Simulation summary

- trigonal Ge3TeSSe4 (No. 156), on the lattice of Pt3TeSSe4: HSE06+D3(BJ) electronic DOS in a window of about ±0.2 eV centered on the Fermi energy 0.207 states/eV per atom